Computed values

amorphous HfO2/amorphous In3GaZn2O8 heterostructure, added N atom (bonded to 1 O at 1.52 Å, 1 Zn at 2.01 Å and 2 Hf at 2.12 to 2.14 Å; 0.2 Å into the amorphous HfO2 from the interface) at an O vacancy with added NH (charge +2; 0.4 Å into the amorphous In3GaZn2O8 from the interface) in a stack / DFT-HSE06 (remark: one small model of the interface; includes a wider rearrangement of the stack; the passivant doesn't stay bonded at the defect; a lower structure may be missing) / ground-state IAO charge of N: -0.71 e
amorphous Al2O3 on amorphous In3GaZn2O8, added N atom (bonded to 1 H at 1.03 Å and 3 O at 1.34 to 1.39 Å; 0.9 Å into the amorphous In3GaZn2O8 from the interface) at an O vacancy with added NH (charge +6; 0.6 Å into the amorphous In3GaZn2O8 from the interface) in a stack / DFT-HSE06 (remark: one small model of the interface; includes a wider rearrangement of the stack; an unsure alignment; atoms move off their sites; the passivant doesn't stay bonded at the defect) / ground-state IAO charge of N: 0.52 e